Calculated properties

Within r2SCAN+SOC, the (101) surface of Ba$_{2}$RhPdGa (space group P4/nmm) (8.5 Å thick) is found to have a calculated E$_{g}$ of 0.00 eV. Pt$_{5}$S$_{2}$Se$_{3}$Te$_{5}$ (space group P3m1) was studied in HISS, where its near-Fermi-level density of states (DOS, window half-width ≈ 0.4 eV) equals 0.206 states/eV per atom. A neutral vacancy on the cobalt sublattice in Sc$_{2}$Co$_{6}$B (space group Fm-3m) (supercell of 36 atoms) was studied in BEEF-vdW, where its near-Fermi-level density of states (DOS, window half-width ≈ 0.4 eV) equals 1.163 states/eV per atom and its largest atomic spin magnetic moment equals 0.970 μB. Within optB88-vdW, a (100) film of AuCu$_{2}$In$_{4}$ (slab thickness of about 11 Å, surface indexed in the ordered cell) (remark: doubtful) is found to have a near-Fermi-level density of states (DOS, window half-width ≈ 0.2 eV) of 0.433 states/eV per atom. The (001) surface of PdNi4S8 (space group F-43m) (4.7 Å film) was studied in PBEsol+DMFT, where its calculated E$_{g}$ equals 0.00 eV. ordered Ta$_{0.75}$Nb$_{0.25}$C (space group R-3m) was studied in v2-sregTM, where its near-Fermi-level density of states (DOS, window half-width ≈ 0.4 eV) equals 0.324 states/eV per atom. In$_{2}$GeTe (space group I-42d) was studied in r2SCAN+D3(BJ)-ATM+SOC, where its volume per atom equals 32.3 Å^3/atom. Within WC, a neutral Sb interstitial in Au3Sb2 (space group P21/c) (30-atom cell) (remark: doubtful: the cell, or its vacuum, may be too small for this result) is found to have a near-Fermi-level density of states (DOS, window half-width ≈ 0.4 eV) of 0.403 states/eV per atom.